Calculated properties

CsK3NaH5 in Cm | PBEsol (remark: doubtful: the cell and its end members may not have kept one structure) | mixing energy relative to CsK4H5 and CsNa4H5 in the C2/m structure 15.11 meV per atom